Simulation summary

When Zn₂ScPd₃ (P4/mmm) is calculated with r2SCAN, the calculated band gap is 0.0 eV.